| Crystal | Space group | Method | Minimum optical phonon frequency ω$_{min}$ at the Γ point (imaginary modes negative) [cm-1] |
|---|---|---|---|
| Zr$_3$RhCu$_2$Al$_3$ | P-62m, #189 | HSE06 | 123.9 |